{"compound": "CsMnPO3F3", "space_group": "C2221, #20", "method": "r²SCAN+U", "V_zz(Mn) [×10²¹ V/m²]": 5.89, "EFG asymmetry parameter η at the Mn site": 0.46, "magnitude of the Mn quadrupole coupling constant [MHz]": 47.0, "position of the highest-frequency peak in the manganese NQR spectrum [MHz]": 13.6, "V_zz(P) [×10²¹ V/m²]": 6.23, "EFG asymmetry parameter η at the P site": 0.43}
{"compound": "IrPdSb4", "space_group": "P21/c", "system": "193Ir Mössbauer spectrum", "method": "r2SCAN", "Ir IS vs. Ir metal [mm/s]": -0.28}